First-principles data

Formula, Space group, Case, Theory, WF [eV]
AuGa2, Fm-3m, "(110) surface, 11.0 Å film", DFT (PBE), 4.4